Computed values

Formula, Space group, Theory, Remark, Total magnetic moment per atom [μ_B/atom]
GaFe2Ti2C3, "P63/mmc, #194", DFT-PBEsol, -, 0.00
Ga3Mn3Mg4, "Im-3, #204", DFT-r2SCAN, -, 0.00
Ga3InN4, "I-42m, #121", DFT-r2SCAN, -, 0.00
Pd4Fe12N3, "P4/mmm, #123", DFT-r2SCAN, -, 1.87
SnIn4NaSb3, "P-43m, #215", r2SCAN+rVV10, -, 0.00
Ba2SnGeO6, Fm-3m, DFT-r2SCAN, -, 0.00
Zr2MgCaN4, "R-3m, #166", DFT-r2SCAN, -, 0.00
Ni3Ba6O10, "Imm2, #44", DFT-r2SCAN, the magnetic order is undecided, 0.13
Sc2Sn2O5, R-3m, r2SCAN+rVV10, -, 0.00
CoSnSi2, P-1, DFT-r2SCAN, -, 0.00
V3Zn2O8, "P43212, #96", DFT-HSE06, the magnetic order is undecided, 0.23
In5Ge3, "P21/m, #11", DFT-r2SCAN, -, 0.00
SnRaF6, "F-43m, #216", DFT-r2SCAN, -, 0.00
MgF2, Pbcn, r2SCAN+U, -, 0.00
Fe4AgF14, "P21/c, #14", DFT-HSE06, -, 0.00
Mg3YAsP2, "P-3m1, #164", r2SCAN+rVV10, -, 0.00